Computed values

We ran PBEsol on Ag3Al5 (Cmm2) and found that its formation energy is -0.05 eV per atom.
We ran HSE06 on Ta2Al3 (P4/m) and found that its formation energy is -0.31 eV per atom. Measurements on Ta2Al3 (phase not stated) find a formation enthalpy of -94.6 kJ/mol (298 K, Knudsen effusion mass spectrometry).
When K2BaSnI6 (R3) is calculated with rev-vdW-DF2, the formation energy is -1.55 eV per atom.
When CdAl4As4S (R3m) is calculated with LDA (remark: doubtful: it includes the strain energy of another functional's geometry), the formation energy is -0.52 eV per atom.
We ran MACE-MPA-0 (machine-learned potential) on Y3TaO7 (Cmcm) and found that its formation energy is -3.56 eV per atom.
We ran SG4 on BaPbF4 (P4/mmm) and found that its formation energy is -3.05 eV per atom.
We ran SevenNet-0 (machine-learned potential) on BaRhAs2 (R-3m) (remark: doubtful: it relaxed to a cell whose proportions differ from the given one's by over 8%) and found that its formation energy is -0.76 eV per atom.
We ran r²SCAN on Ca2Pd2In (Immm) and found that its formation energy is -0.75 eV per atom.
When CuAgZnSiSTe3 (P1) is calculated with HSE06, the formation energy is -0.34 eV per atom.
When CsIBr6 (R-3m) is calculated with SevenNet-l3i5 (machine-learned potential), the formation energy is -0.55 eV per atom.
We ran PET-OMat-S (machine-learned potential) on TiTa2CN2 (P3m1) and found that its formation energy is -0.96 eV per atom.
When KAgAsCl6 (C2) is calculated with r2SCAN+SOC, the formation energy is -1.00 eV per atom.
We ran MACE-MPA-0 (machine-learned potential) on Ti2FeIr2CuGa2 (P-4m2) and found that its formation energy is -0.57 eV per atom.
We ran mBEEF on PdNiAuSn (I-4m2) (remark: doubtful: it includes the strain energy of another functional's geometry) and found that its formation energy is -0.26 eV per atom.
When CaPt2P4 (I4/mmm) is calculated with r²SCAN, the formation energy is -0.63 eV per atom.
When BaSi4O9 (C2) is calculated with MACE-MPA-0 (machine-learned potential), the formation energy is -2.95 eV per atom.
When Ba2AuSb (Amm2) is calculated with SCAN (remark: doubtful: it includes the strain energy of another functional's geometry), the formation energy is -1.04 eV per atom.
We ran PET-OMAD-S (machine-learned potential) on Hf3InN (Cmcm) and found that its formation energy is -0.97 eV per atom.
When MgNiP (P4/nmm) is calculated with PET-OMat-S (machine-learned potential), the formation energy is -0.59 eV per atom.
We ran HSE06 on TiSn2Se6 (C2/m) (remark: doubtful: it includes the strain energy of another functional's geometry) and found that its formation energy is -0.63 eV per atom.
We ran BEEF-vdW on BaSrPd4Sn4 (P-1) and found that its formation energy is -0.69 eV per atom.
When CuAgCdSnSTe3 (P1) is calculated with LDA, the formation energy is -0.21 eV per atom.
We ran MS1 on BaZrSe2 (P63/mmc) and found that its formation energy is -1.49 eV per atom.
When Cs4Cd2Se3S (Cm) is calculated with PBEsol, the formation energy is -1.03 eV per atom.